Computed values

Within GGA-PBE, a two-dimensional (2D) nanosheet of CrSiTe$_{3}$ (+1% biaxial strain in its plane) is found to have an electron affinity of 4.45 eV.